Computed values

Within BEEF-vdW, NaSrGeNbO6 (F-43m) is found to have a lowest optical phonon at the zone centre (negative if imaginary) of -83.13 cm⁻¹. TaCo3Al2 (P4/mmm) was studied in MACE-MPA-0 (machine-learned potential), where its lowest optical phonon at the zone centre (negative if imaginary) equals 89.21 cm⁻¹. Within SevenNet-l3i5 (machine-learned potential), TaTi2O6 (P312) is found to have a lowest optical phonon at the zone centre (negative if imaginary) of 78.74 cm⁻¹. Within SevenNet-0 (machine-learned potential), HfCrRuAl (F-43m) is found to have a lowest optical phonon at the zone centre (negative if imaginary) of 109.6 cm⁻¹. Ba3SrPb2O6 (P-3m1) was studied in SevenNet-0 (machine-learned potential), where its lowest optical phonon at the zone centre (negative if imaginary) equals -133.6 cm⁻¹. Within DFT (PBEsol), GaAl2P3 (P3m1) is found to have a lowest optical phonon at the zone centre (negative if imaginary) of 78.49 cm⁻¹, a mean electronic relative permittivity of 9.062, a long-wavelength refractive index (mean over directions) of 3.010 and a birefringence (extraordinary less ordinary index) of -0.015. Within rev-vdW-DF2, Sr2MgCl6 (C2/m) is found to have a lowest optical phonon at the zone centre (negative if imaginary) of 55.97 cm⁻¹. Within PET-OMat-S (machine-learned potential), ScZrCoSi2 (C2/m) is found to have a lowest optical phonon at the zone centre (negative if imaginary) of 121.5 cm⁻¹.